Computed values

r²SCAN+rVV10 predicts that Pb grown pseudomorphically on Nb(100) has a biaxial misfit strain relative to the film's own fcc (100) plane (tensile positive) of -6.0 %.
r²SCAN+rVV10 gives Os grown pseudomorphically on Re(0001) a biaxial coherency strain relative to the film's own unstrained hexagonal close-packed (0001) plane (positive in tension) of 0.8 %.
r²SCAN+rVV10 gives Re grown pseudomorphically on Mo(100) a film strain from lattice misfit, bcc (100) at the same volume per atom as the unstrained state (positive for tension) of 2.1 %.
r²SCAN+rVV10 predicts that Os grown pseudomorphically on Pt(110) has an in-plane misfit strain with respect to fcc (110) of the same atomic volume (positive in tension) of 2.8 %.
r²SCAN+rVV10 gives pseudomorphic Au on clean TiN(100) a biaxial misfit strain relative to the film's own fcc (100) plane (tensile positive) of 3.0 %.
r²SCAN+rVV10 predicts that Ti grown pseudomorphically on Fe(100) has an in-plane misfit strain with respect to fcc (100) of the same atomic volume (positive in tension) of -1.4 %.
r²SCAN+rVV10 predicts that pseudomorphic Pb on monolayer WSe2 has a biaxial misfit strain relative to the film's own fcc (111) plane (tensile positive) of -5.8 %.
r²SCAN+rVV10 gives pseudomorphic Hf on clean TiN(100) an in-plane misfit strain with respect to fcc (100) of the same atomic volume (positive in tension) of -5.2 %.
r²SCAN+rVV10 predicts that Pd grown pseudomorphically on W(100) has a biaxial misfit strain relative to the film's own fcc (100) plane (tensile positive) of 14.9 % and a film strain from lattice misfit, bcc (100) at the same volume per atom as the unstrained state (positive for tension) of 2.4 %.
r²SCAN+rVV10 predicts that pseudomorphic Zn on bare TiN(100) has a film strain from lattice misfit, bcc (100) at the same volume per atom as the unstrained state (positive for tension) of -2.2 %.
r²SCAN+rVV10 gives W grown pseudomorphically on Ir(110) an in-plane misfit strain with respect to fcc (110) of the same atomic volume (positive in tension) of -3.7 %.
r²SCAN+rVV10 predicts that Pt grown pseudomorphically on Rh(100) has a biaxial misfit strain relative to the film's own fcc (100) plane (tensile positive) of -3.5 %.